First-principles data

| compound | case | method | remark | He ion energy at which the maximum energy transfer equals the threshold recoil energy [eV] | Ne ion energy at which the maximum energy transfer equals the threshold recoil energy [eV] | Ar ion energy at which the maximum energy transfer equals the threshold recoil energy [eV] | Kr ion energy at which the maximum energy transfer equals the threshold recoil energy [eV] | Xe ion energy at which the maximum energy transfer equals the threshold recoil energy [eV] | threshold electron energy for knock-on ejection [keV] |
|---|---|---|---|---|---|---|---|---|---|
| bare Ge(111), with adatoms and rest atoms (2×2) | recoil ejection of Ge from the surface, kick along the outward normal to the Ge atom, which has 3 Ge-Ge bonds to the surface and lies 0.73 Å below the highest atom, 1.66 nm² cell at 0 K | r2SCAN molecular dynamics | this method missed its lab check on differences between elements' cohesive energies; from the kinematics of one elastic head-on hit from behind, so not a sputtering threshold | 29.9 | 8.70 | 6.47 | 5.95 | 6.46 | 168 |
| bare m-ZrO₂(1̄11) surface | recoil ejection of O from the surface, oxygen at the very top of the slab, attached through 2 O–Zr bonds, recoiling perpendicularly outward, 0 K, 1.33 nm² cell | r2SCAN molecular dynamics | not checked against measurements; from the kinematics of one elastic head-on hit from behind, so not a sputtering threshold | 16.0 | 10.4 | 12.6 | 19.1 | 26.5 | 70.1 |
| Si0.5Ge0.5(100)-(2×1), with one H on each dimer atom, then modified (added HF: 4.9 per nm²) | recoil ejection of F from the surface, kick along the outward normal to the F atom, which has 1 F-Si bond to the surface and is outermost, 1.22 nm² cell at 0 K | r2SCAN molecular dynamics | not checked against measurements; from the kinematics of one elastic head-on hit from behind, so not a sputtering threshold | 13.4 | 7.72 | 8.83 | 12.8 | 17.5 | 62.9 |
| bare (110) face of Al | recoil ejection of Al from the surface, kick along the outward normal to the Al atom, which has 7 Al-Al bonds to the surface and is outermost, 0.90 nm² cell at 0 K | r2SCAN molecular dynamics | this method missed its lab check on differences between elements' cohesive energies; from the kinematics of one elastic head-on hit from behind, so not a sputtering threshold | 8.82 | 4.05 | 4.12 | 5.38 | 7.01 | 46.7 |
| Si(100)-(2×1), with one Cl on each dimer atom | recoil ejection of Cl from the surface, kick 25° from the outward normal at a random open azimuth to the Cl atom, which has 1 Cl-Si bond to the surface and is outermost, 1.18 nm² cell at 0 K | r2SCAN molecular dynamics | this method missed its lab check on differences between elements' cohesive energies; from the kinematics of one elastic head-on hit from behind, so not a sputtering threshold | 13.6 | 5.37 | 4.98 | 5.94 | 7.41 | 74.7 |
| rearranged form of bare β-Si3N4(0001) | recoil ejection of N from the surface, kick 25° from the outward normal at a random open azimuth to the N atom, which has 2 N-Si bonds to the surface and is outermost, 1.50 nm² cell at 0 K | r2SCAN molecular dynamics | not checked against measurements; from the kinematics of one elastic head-on hit from behind, so not a sputtering threshold | 14.1 | 10.0 | 12.6 | 19.8 | 27.9 | 58.7 |
| bare α-Al2O3(0001) | recoil ejection of Al from the surface, Al atom 1.01 Å below the topmost atom, with 6 Al-O bonds to the surface, recoil along the outward surface normal, 1.37 nm² cell, 0 K | r2SCAN molecular dynamics | not checked against measurements; it probably has to squeeze past another atom; from the kinematics of one elastic head-on hit from behind, so not a sputtering threshold | 54.5 | 25.1 | 25.5 | 33.3 | 43.4 | 244 |
| clean GaP(110) | recoil ejection of P from the surface, P atom 0.01 Å below the topmost atom, with 3 P-Ga bonds to the surface, recoil along the outward surface normal, 1.25 nm² cell, 0 K | r2SCAN molecular dynamics | not checked against measurements; from the kinematics of one elastic head-on hit from behind, so not a sputtering threshold | 19.1 | 8.09 | 7.86 | 9.81 | 12.5 | 99.5 |
| initially bare TiN(100), then modified (N replaced by 2 O: 8.4 per nm²) | recoil ejection of O from the surface, kick along the outward normal to the O atom, which has 2 O-Ti bonds to the surface and is outermost, 0.71 nm² cell at 0 K | r2SCAN molecular dynamics | not checked against measurements; from the kinematics of one elastic head-on hit from behind, so not a sputtering threshold | 16.6 | 10.8 | 13.0 | 19.8 | 27.5 | 72.5 |
| bare (111) face of Cu | recoil ejection of Cu from the surface, kick along the outward normal to the Cu atom, which has 9 Cu-Cu bonds to the surface and is outermost, 0.66 nm² cell at 0 K | r2SCAN molecular dynamics | this method missed its lab check on differences between elements' cohesive energies; may be off, as the trajectory didn't conserve energy well; from the kinematics of one elastic head-on hit from behind, so not a sputtering threshold | 22.5 | 6.87 | 5.30 | 5.12 | 5.72 | 129 |
| H-modified Mo(110) (3.6 H nm⁻² added to the bare surface) | recoil ejection of Mo from the surface, kick along the outward normal to the Mo atom, which has 10 Mo-Mo and 1 Mo-H bonds to the surface and lies 1.07 Å below the highest atom, 0.84 nm² cell at 0 K | r2SCAN molecular dynamics | this method missed its lab check on differences between elements' cohesive energies; it passes close to another atom; from the kinematics of one elastic head-on hit from behind, so not a sputtering threshold | 51.1 | 13.7 | 9.47 | 7.89 | 8.05 | 271 |
| chlorinated monoclinic HfO2(-111), with 2.3 terminal Cl and 6.9 bridging Cl per nm² | recoil ejection of Cl from the surface, 1.31 nm² slab at 0 K, outermost Cl launched along the outward normal, 1 bond to substrate Hf | r2SCAN molecular dynamics | not checked against measurements; the fragment may still share charge with the slab where its flight was stopped; from the kinematics of one elastic head-on hit from behind, so not a sputtering threshold | 14.2 | 5.60 | 5.20 | 6.19 | 7.73 | 77.7 |
| bare (0001) face of Ru | recoil ejection of Ru from the surface, kick along the outward normal to the Ru atom, which has 9 Ru-Ru bonds to the surface and is outermost, 0.76 nm² cell at 0 K | r2SCAN molecular dynamics | this method missed its lab check on differences between elements' cohesive energies; from the kinematics of one elastic head-on hit from behind, so not a sputtering threshold | 56.6 | 14.9 | 10.2 | 8.36 | 8.43 | 296 |